First-principles data

optB88-vdW//rev-vdW-DF2 predicts that the reaction CF3C(O)2CC(CF3)O* → CC(CF3)O* + CF3C(O)O* on Rh(100) (remark: the same calculation in rev-vdW-DF2 missed its lab check) has a reaction barrier measured from the adsorbed reactant of 0.64 eV.
r²SCAN gives substitutional Ir (Ir_W) in W (Pm-3n, No. 223) (most favorable crystallographically distinct site) a Bader charge on Ir of -1.58 e, an Ir site moment, m(Ir) of 0 μB, a defect relaxation volume of -2.6 Å³ and a shortest iridium-tungsten distance of 2.82 Å.
rev-vdW-DF2 predicts that the band of the Si-O stretch of O bonded to Hf and Si (mixed with the Hf-O stretch of O bonded to Hf and Si; one mode per cell) at the reacting site after the step O-H* + Hf(OiPr)4 → O-Hf(OiPr)3* + iPrOH on hydroxylated (101) face of α-cristobalite SiO2 with 4.9 OH nm⁻² present as single silanols (supercell cross-section 1.6 nm²) (remark: such values missed their lab check in r2SCAN+rVV10; the product may have lower forms) has a harmonic frequency ω of 1030 1/cm.
rev-vdW-DF2 on r2SCAN+rVV10 geometries predicts that one Ar atom in amorphous Hf2Si2O5N2 (at one cell's bottleneck, in a ring of 1 Hf, 5 Si, 4 N and 2 O atoms, centred 2.06 Å from the nearest atom of the undisturbed glass, closest contact Ar to O 2.43 Å) (remark: not checked against measurements; a learned potential made the glass) has a permeation barrier (highest point on the lowest-barrier path through the glass, relative to the free gas) of 3.13 eV.